First-principles data

amorphous SiO2 with 4.1 OH per nm², band of the bend of OH bonded to Si (the lower in wavenumber of 2 such; 2 modes per cell) at the reacting site after the step O-H* + SiMe3(OMe) → O-SiMe2(OMe)* + CH4, 1.5 nm² cell by rev-vdW-DF2 (remark: not checked against measurements; one small patch, and a learned potential made the glass; the product may have lower forms) → infrared intensity (per cell, field normal to the surface) 78 km/mol
amorphous InGaZnO4 surface with 6.9 OH groups per nm², band of the bend of OH bonded to Ga and In (mixed with the bend of OH bonded to two Zn; the 3rd highest in wavenumber of 4 such; one mode per cell) at the reacting site after the step O-H* + O-WF5* → (O)2WF4* + HF (earlier: WF6 binds at O-H and loses F as HF), 1.2 nm² cell by DFT-PBEsol (remark: not checked against measurements; one small patch, and a learned potential made the glass; the product may have lower forms) → infrared intensity (per cell, field normal to the surface) 1.2 km/mol
β-Si3N4(0001) with 6.0 NH2 and 6.0 NH per nm², band of the scissor of NH2 bonded to Si (the lower in wavenumber of 2 such; 2 modes per cell) at the reacting site after the step Ru(chd)(CO)3 → Ru(chd)(CO)2* + CO (chd = 1,3-cyclohexadiene), 1.5 nm² cell by rev-vdW-DF2 (remark: not checked against measurements; the product may have lower forms) → infrared intensity (per cell, field normal to the surface) 24 km/mol
Si(110) slab with H atoms on the remaining surface sites, band of the antisymmetric Ge-H stretch of GeH3 bonded to Si (one mode per cell) at the reacting site after the step Ge2H6(g) → GeH3* + GeH3* (at two bonded surface atoms (bare Si and bare Ge)), 1.3 nm² cell by DFT-PBEsol (remark: not checked against measurements; the product may have lower forms; rough, from few k-points) → infrared intensity (per cell, summed over both in-plane directions) 120 km/mol